DFT results

compound & symmetry & theory & remark & result & measured \\
\hline
TaFeAl2 & P3m1, trigonal & r²SCAN & - & highest magnetic moment on any atom 2.89 μB; saturation magnetisation μ_0M_s 0.00 T; absolute spin polarisation at the Fermi level 0.00 %; E(lowest non-FM order) − E(FM) -70 meV per magnetic atom & - \\
Ge2Sb2Te5 (GST225) & R-3m, rhombohedral & vdW-DF3-opt2 & - & E_form -0.08 eV per atom & Ge2Sb2Te5 (layered tetradymite-like, P-3m1): formation enthalpy -96.16 kJ/mol (298 K, silver-saturated, extrapolated from 455-505 K, EMF of galvanic cells) \\
BaNi2HfO6 & C2 & r2SCAN+U & - & density ρ 6.06 g/cm^3; E_hull (compound itself excluded from the hull) 142 meV/atom & - \\
Lu2Fe4GeSiC2 & Pmma, orthorhombic & r²SCAN & - & highest magnetic moment on any atom 1.85 μB; saturation magnetisation μ_0M_s 0.00 T; absolute spin polarisation at the Fermi level 0.00 %; E(lowest non-FM order) − E(FM) -131 meV per magnetic atom & - \\
elpasolite Rb2NaAlF6 & Fm-3m, cubic & r²SCAN & - & bulk elastic modulus 50 GPa & - \\
Ag5PO4 & Pmn21, orthorhombic & r²SCAN & - & calculated E_gap 0.00 eV & - \\
CaMn2Co5 & P-3m1 & r²SCAN & the magnetic order is undecided & highest magnetic moment on any atom 3.50 μB; saturation magnetisation μ_0M_s 1.51 T; absolute spin polarisation at the Fermi level 26 %; E(lowest non-FM order) − E(FM) 0.0 meV per magnetic atom & - \\
VWSi2 & Immm, orthorhombic & r²SCAN & - & E_form -0.16 eV per atom & - \\